Calculations on a 2D sheet of ZrSnTe₄ with revPBE yield an electronic density of states near the Fermi level (within about 0.2 eV) of 0.363 states/eV per atom.
Calculations on rhombohedral ReIrCu₂As₆ [#148] (external pressure of 4 GPa) with GGA-PBEsol yield an electronic density of states near the Fermi level (within about 0.2 eV) of 0.607 states/eV per atom.
Calculations on trigonal ordered Mg₀.₃₇₅Cd₀.₆₂₅ [#156] (+3% [11̄00] uniaxial strain, lateral dimensions fixed) with GGA-PBEsol yield an electronic density of states near the Fermi level (within about 0.2 eV) of 0.368 states/eV per atom and a stress along the uniaxial loading direction (positive for tension) of 1.885 GPa.
Calculations on trigonal LiGaSTe [#156] with DFT-LDA yield an electronic density of states near the Fermi level (within about 0.2 eV) of 0.254 states/eV per atom and an average Fermi velocity of 4.919 10⁵ m/s.
Calculations on orthorhombic Zr₂NbN₃ [#71] ((001) biaxial strain, ε = +2.4%) with GGA-PBE yield an electronic density of states near the Fermi level (within about 0.2 eV) of 0.380 states/eV per atom, an elastic strain energy of 18.99 meV/atom and an average of the two in-plane principal stresses (tension taken as positive) of 10.66 GPa.
Calculations on tetragonal GaAl₂ [#139] (+0.8% uniaxial deformation along [100]) with SCAN (remark: doubtful: the k-mesh, or the interpolation on it, may be too coarse) yield an electronic density of states near the Fermi level (within about 0.2 eV) of 0.335 states/eV per atom and an average Fermi velocity of 13.74 10⁵ m/s.
With GGA-PBEsol, we obtain for tetragonal TaSbS₅ [#107] an electronic density of states near the Fermi level (within about 0.2 eV) of 0.429 states/eV per atom.
With LAK, we obtain for tetragonal GaZn₂ [#139] (with the lattice vectors of GaAl₂) an electronic density of states near the Fermi level (within about 0.2 eV) of 0.290 states/eV per atom.